With ωB97M-V//ωB97X-D3(BJ), we obtain for the process SiF(NCO)(g) + e⁻ → Si(NCO)(g) + F⁺(g) + 2e⁻ (remark: not checked against measurements) an E$_{th}$ (thermochemical, 0 K) of 23.82 eV.
Calculations on the gas-phase dipolar dissociation e⁻ + P(SiH$_3$)$_2$ → P(SiH$_3$)⁻ + SiH$_3$⁺ + e⁻ with PBE0-D3(BJ)//ωB97X-D3(BJ) (remark: not checked against measurements) yield an E$_{th}$ (thermochemical, 0 K) of 9.51 eV.